DFT results

Formula, Symmetry, System, Functional, Remark, Result
Al2GaP2Sb, #119, -, PBEsol, without LO-TO splitting, highest Γ-point phonon frequency 413 1/cm
fluorite-type In2Pt, -, "Cd_Pt center, substitution level 1/8", OFR2, doubtful: it includes the strain energy of another functional's geometry, ΔE_sub 1.9 eV
SrY2S3, P-3m1, "(11-20) surface, 7.9 Å film", MS-B86bl, -, electronic DOS in a window of about ±0.2 eV centered on the Fermi energy 0.467 states/eV per atom
Al5CuNi4, #123, -, PBEsol, -, cell volume per atom 12 Å³/atom
Ti3Nb2Ru5, P2/m, -, HISS, -, calculated E_gap 0.0 eV
FePd2O6, P-31m, -, rVV10, doubtful, lowest optical phonon frequency at Γ (imaginary shown as negative) -448.6 1/cm
SnTi2, #194, -, HISS+SOC, -, electronic DOS in a window of about ±0.4 eV centered on the Fermi energy 0.394 states/eV per atom
rock-salt SnTe, -, "vanadium on the Sn site, substitution level 1/16", vdW-DF2, -, calculated energy of the lowest unoccupied state relative to the highest occupied state 0.000 eV
Co7IrSi8, #146, -, r2SCAN+rVV10, -, electronic DOS in a window of about ±0.4 eV centered on the Fermi energy 0.408 states/eV per atom
BaMn2Bi2, I4/mmm, "(101) surface, 4.3 Å film", PBEsol, not the ground state, surface formation energy 0.6 J/m^2
Bi4CdGa4S, #8, "neutral V_Bi center (site 3 of 4), 30-atom supercell", HSE06, doubtful, net spin magnetisation per cell 0.001 μ_B; maximum atom-resolved spin moment 0.000 μ_B
Mg5Pd6Sn (001) surface, #10, 19.9 Å thick film, HSE03, -, work function 4.1 eV